First-principles data

Within rev-vdW-DF2, one bromine atom incorporated in MnP-type RhSi at the rhodium lattice site 3.3 Å below the (011) surface terminated by silicon (b < a < c setting) (remark: a whole plane shifted sideways, so it may depend on the slab's size; metastable, as a structure with a displaced host atom lies lower) is found to have a perpendicular height of bromine measured from the outermost atoms of the clean surface of -3.32 Å, a Br offset from the lattice site of 0.59 Å, a distance from the bromine atom to its nearest silicon neighbor of 2.43 Å, a distance from the bromine atom to its nearest rhodium neighbor of 2.53 Å, a partial charge on Br from Bader analysis of -0.54 e and a max. host atom displacement of 0.64 Å.
Br in place of one Al atom in the top plane of the Al/Ni-terminated NiAl(110) surface (Br relaxes off the site) was studied in rev-vdW-DF2 (remark: metastable, as the impurity lies lower away from the site), where its perpendicular height of bromine measured from the outermost atoms of the clean surface equals 1.75 Å, its Br offset from the lattice site equals 2.30 Å, its distance from the bromine atom to its nearest nickel neighbor equals 2.41 Å, its distance from the bromine atom to its nearest aluminum neighbor equals 2.49 Å, its partial charge on Br from Bader analysis equals -0.59 e and its max. host atom displacement equals 0.14 Å.